optB88-vdW//rev-vdW-DF2 predicts that Rh(CH₂CHCH₂)₃* on NH-precovered Rh(111), 3.8 NH nm⁻² (1.57 nm² cell) (remark: the same calculation in rev-vdW-DF2 missed its lab check on clean surfaces; it may split as it lands) has a change in adsorption energy from the clean surface (positive if weaker) of 0.72 eV.

rev-vdW-DF2 predicts that NH₃ on Cp-precovered Mo(321) (2.4 Cp/nm²) (1.67 nm² cell) (remark: this method missed its lab check on clean surfaces; the layer has a lower arrangement that the search missed; the clean surface's cell may differ in width) has a change in adsorption energy from the clean surface (positive if weaker) of 0.50 eV.

RPBE//rev-vdW-DF2 gives Al(CH₃)₂Cl on Al/Ni-terminated NiAl(110) with 7.5 preadsorbed CH₃ per nm² (0.94 nm² cell) (remark: the same calculation in rev-vdW-DF2 missed its lab check on clean surfaces; an adsorbed state may be short-lived; the layer has a lower arrangement that the search missed; it binds differently on the clean surface) a change in adsorption energy from the clean surface (positive if weaker) of 0.51 eV.

RPBE//rev-vdW-DF2 predicts that MoO₂Br₂* on Si-terminated tetragonal MoSi₂(112) with H* preadsorbed at 7.3 nm⁻² (1.24 nm² cell) (remark: the same calculation in rev-vdW-DF2 missed its lab check on clean surfaces; the surface itself rearranges; the layer rearranges into a higher form than its reference, and a lower one may exist; an adsorbed state may be short-lived) has a change in adsorption energy from the clean surface (positive if weaker) of 0.56 eV.

rev-vdW-DF2 predicts that MoO2Cl2 adsorbed on Si-terminated Mo3Si(110) precovered with 3.7 N(CH3)2 per nm² (1.35 nm² cell) (remark: this method missed its lab check on clean surfaces; the layer rearranges into a higher form than its reference, and a lower one may exist; it may split as it lands; the search may have missed a lower arrangement of the layer) has a change in adsorption energy from the clean surface (positive if weaker) of 0.44 eV.

rev-vdW-DF2 gives CHOH adsorbed on the (101̄5) surface of ruthenium precovered with 0.6 p-cymene per nm² (1.69 nm² cell, cymene: p-cymene) (remark: this method missed its lab check on clean surfaces; the search may have missed a lower arrangement of the layer; the clean surface's cell may differ in width) a change in adsorption energy from the clean surface (positive if weaker) of -0.03 eV.

optB88-vdW//rev-vdW-DF2 predicts that SiHI₂ on MnP-type RhSi(011) (axes b < a < c), Si termination, precovered with 8.8 Cl per nm² (1.58 nm² cell) (remark: the same calculation in rev-vdW-DF2 missed its lab check on clean surfaces; an adsorbed state may be short-lived) has a change in adsorption energy from the clean surface (positive if weaker) of 0.73 eV.

RPBE//rev-vdW-DF2 gives Al(CH₃)₂/RuAl(100) (Al-terminated) with 3.1 Cp/nm² preadsorbed (1.61 nm² cell) (remark: the same calculation in rev-vdW-DF2 missed its lab check on clean surfaces; an adsorbed state may be short-lived; the clean surface's cell may differ in width; it binds differently on the clean surface) a change in adsorption energy from the clean surface (positive if weaker) of 0.28 eV.

RPBE//rev-vdW-DF2 gives adsorbed N₂H₄ on the iridium (211) surface already bearing 1.6 methylcyclopentadienyl groups per square nanometer (1.82 nm² cell) (remark: the same calculation in rev-vdW-DF2 missed its lab check on clean surfaces; the clean surface's cell may differ in width) a change in adsorption energy from the clean surface (positive if weaker) of 0.50 eV.

optB88-vdW//rev-vdW-DF2 predicts that HI adsorbed on silicon-terminated IrSi(011) (lattice axes b < a < c) with a precoverage of 8.9 I per nm² (1.57 nm² cell) (remark: the same calculation in rev-vdW-DF2 missed its lab check on clean surfaces; an adsorbed state may be short-lived; it binds differently on the clean surface) has a change in adsorption energy from the clean surface (positive if weaker) of 0.06 eV.

r²SCAN+rVV10//rev-vdW-DF2 gives atomic H adsorbed on Si-terminated C54-TiSi2(111) precovered with 1.7 C6H6 per nm² (1.82 nm² cell) (remark: the same calculation in rev-vdW-DF2 missed its lab check on clean surfaces; the clean surface's cell may differ in width) a change in adsorption energy from the clean surface (positive if weaker) of 0.04 eV.

r²SCAN+rVV10//rev-vdW-DF2 predicts that SiH₃N(CH₃)₂ on Ni/Si-terminated NiSi(111) with 3.5 preadsorbed N(CH₃)₂ per nm² (1.16 nm² cell) (remark: the same calculation in rev-vdW-DF2 missed its lab check on clean surfaces; an adsorbed state may be short-lived; it may split as it lands; it binds differently on the clean surface) has a change in adsorption energy from the clean surface (positive if weaker) of 0.98 eV.

RPBE//rev-vdW-DF2 predicts that SiHCl₃/CoSi₂(111) (Si-terminated) with 4.0 Cp/nm² preadsorbed (1.49 nm² cell) (remark: the same calculation in rev-vdW-DF2 missed its lab check on clean surfaces; the layer has a lower arrangement that the search missed; the clean surface's cell may differ in width) has a change in adsorption energy from the clean surface (positive if weaker) of 0.04 eV.

optB88-vdW//rev-vdW-DF2 gives SiH2I adsorbed on Co/Si-terminated CoSi(100) precovered with 1.3 iPr-amd per nm² (1.56 nm² cell, iPr-amd: N,N'-diisopropylacetamidinate) (remark: the same calculation in rev-vdW-DF2 missed its lab check on clean surfaces; the clean surface's cell may differ in width) a change in adsorption energy from the clean surface (positive if weaker) of -0.15 eV.

optB88-vdW//rev-vdW-DF2 predicts that Sc(Me-amd)Cp2 adsorbed on Al/Sc-terminated Al3Sc(111) precovered with 6.9 CH3 per nm² (2.03 nm² cell, Me-amd: N,N'-dimethylacetamidinate) (remark: the same calculation in rev-vdW-DF2 missed its lab check on clean surfaces; it binds differently on the clean surface) has a change in adsorption energy from the clean surface (positive if weaker) of 0.38 eV.

optB88-vdW//rev-vdW-DF2 predicts that AlH(CH₃)₂ adsorbed on the Al-terminated Al₃Ta(110) surface pre-covered by 17.2 F nm⁻² (1.4 nm² cell) (remark: the same calculation in rev-vdW-DF2 missed its lab check on clean surfaces; the surface itself rearranges; an adsorbed state may be short-lived; it may split as it lands; the layer has a lower arrangement that the search missed; may include a further rebuilding of the surface; the layer is metastable; it binds differently on the clean surface) has a change in adsorption energy from the clean surface (positive if weaker) of 1.22 eV.

rev-vdW-DF2 gives atomic H adsorbed on Al-terminated θ-CuAl2(001) precovered with 10.9 H per nm² (1.83 nm² cell) (remark: this method missed its lab check on clean surfaces; the clean surface's cell may differ in width) a change in adsorption energy from the clean surface (positive if weaker) of 0.21 eV.

optB88-vdW//rev-vdW-DF2 predicts that AlH3(N(CH3)3) adsorbed on Al-terminated γ-TiAl(110) precovered with 6.6 I per nm² (1.37 nm² cell) (remark: the same calculation in rev-vdW-DF2 missed its lab check on clean surfaces; the layer rearranges into a higher form than its reference, and a lower one may exist; it may split as it lands; may include a further rebuilding of the surface; it binds differently on the clean surface) has a change in adsorption energy from the clean surface (positive if weaker) of 1.01 eV.

rev-vdW-DF2 gives Si₂H₆ adsorbed on CsCl-type RuSi(110), Ru/Si termination, Si precoverage 14.4 nm⁻² (0.97 nm² cell) (remark: this method missed its lab check on clean surfaces; an adsorbate has partly split; it may split as it lands; it binds differently on the clean surface) a change in adsorption energy from the clean surface (positive if weaker) of 2.47 eV.

optB88-vdW//rev-vdW-DF2 gives CoCl adsorbed on the H-precovered (6.6 nm⁻²), Al/Co-terminated CoAl(110) surface (0.91 nm² cell) (remark: the same calculation in rev-vdW-DF2 missed its lab check on clean surfaces; the program warned about an electronic state) a change in adsorption energy from the clean surface (positive if weaker) of 0.13 eV.